Computed values

With transition-state theory on ωB97M-V//r²SCAN+rVV10, we obtain for the reaction [C2H5O]* + Ru(EtCp)2 → EtCp* + [C2H5O]Ru(EtCp) (Ru(EtCp)2 = bis(ethylcyclopentadienyl)ruthenium) at a full inhibitor layer of ethanol (bound by EtOH + OH* → C2H5O* + H2O; 5.4 per nm²) on amorphous Al2O3 with 7.2 OH/nm² (in-plane cell area 1.11 nm², pressure of the gas 10 Pa) (remark: not checked against measurements; from a constrained structure, not a true saddle; one patch of a glass that a learned potential made; the slab has a lower form; with estimated vibrations) a log10 of the rate constant of the reaction from the adsorbed state in s⁻¹ (250 °C) of -35.8.
With transition-state theory on HSE06-D3(BJ)//r²SCAN+rVV10, we obtain for the reaction N-H* + HfCp(NMe2)3 → N-Hf(C5H5)(NMe2)2* + HNMe2 (HfCp(NMe2)3 = (cyclopentadienyl)tris(dimethylamido)hafnium) at a full inhibitor layer of butylamine (bound by BuNH2 → C4H11N*; 1.7 per nm²) on a-Si3N4 with 4.3 NH2/nm² and 4.3 NH/nm² (in-plane cell area 1.16 nm², pressure of the gas 10 Pa) (remark: not checked against measurements; an unconfirmed saddle; its edge-sharing tetrahedra may be unusually reactive; one patch of a glass that a learned potential made; the slab has a lower form; with estimated vibrations) a log10 of the rate constant of the reaction from the adsorbed state in s⁻¹ (250 °C) of -0.2.
With transition-state theory on ωB97M-V//r²SCAN+rVV10, we obtain for the reaction triazole → C2H2N3* + H* (by N-H scission, opening one of the surface's Si-O bonds; triazole = 1,2,4-triazole) on SiOCH model surface of methylated a-SiO2 (2.8 Si-CH3/nm², 1.4 OH/nm²) (in-plane cell area 1.45 nm², pressure of the gas 10 Pa) (remark: r2SCAN+rVV10 missed its lab check on sticking probabilities; one patch of a glass that a learned potential made; the slab may have a lower form; with estimated vibrations) a log10 of the rate constant of the reaction from the adsorbed state in s⁻¹ (250 °C) of -9.2.
Calculations on the reaction HfCl4 → HfCl3* + Cl* at a full inhibitor layer of bis(dimethylamino)dimethylsilane (bound by SiMe2(NMe2)2 + H* → SiC4H12N* + C2H7N; 1.7 per nm²) on amorphous HfO2 with 6.7 OH/nm² (in-plane cell area 1.19 nm², pressure of the gas 10 Pa) with transition-state theory on HSE06-D3(BJ)//r²SCAN+rVV10 (remark: not checked against measurements; includes a rearrangement of the surface; one patch of a glass that a learned potential made; with estimated vibrations) yield a log10 of the rate constant of the reaction from the adsorbed state in s⁻¹ (250 °C) of 2.0.
Calculations on the reaction AlEt3 → AlEt2* + Et* (AlEt3 = triethylaluminium) on W(110) (clean surface) (in-plane cell area 1.13 nm², pressure of the gas 10 Pa) with transition-state theory on rev-vdW-DF2//r²SCAN+rVV10 (remark: this method missed its lab check on sticking probabilities; a lower path may exist; a lower, reacted state exists; the saddle may be that of another motion) yield a log10 of the rate constant of the reaction from the adsorbed state in s⁻¹ (250 °C) of 12.7.
Calculations on the reaction Hf(NEtMe)4 → Hf(NEtMe)3* + NEtMe* (Hf(NEtMe)4 = tetrakis(ethylmethylamido)hafnium) at a full inhibitor layer of acetylacetone (enol) (bound by Hacac → C5H7O2* + ½ H2; 2.5 per nm²) on bare Ru(0001) (1.57 nm² cell, gas at 10 Pa) with transition-state theory on rev-vdW-DF2//r²SCAN+rVV10 (remark: not checked against measurements; the inhibitors move aside, over an unknown barrier; with estimated vibrations) yield a log10 of the rate constant of the reaction from the adsorbed state in s⁻¹ (250 °C) of -7.8.
Calculations on the reaction [C6H4N3]* + Ru(tmm)(CO)3 → [C6H4N3]Ru(tmm)(CO)2* + CO (Ru(tmm)(CO)3 = tricarbonyl(trimethylenemethane)ruthenium) at a full inhibitor layer of benzotriazole (bound by benzotriazole → C6H4N3* + ½ H2; 5.0 per nm²), less one molecule per cell, on clean TiN(100) surface (in-plane cell area 1.78 nm², pressure of the gas 10 Pa) with transition-state theory on rev-vdW-DF2//r²SCAN+rVV10 (remark: not checked against measurements; from a constrained structure, not a true saddle; with estimated vibrations) yield a log10 of the rate constant of the reaction from the adsorbed state in s⁻¹ (250 °C) of -39.1.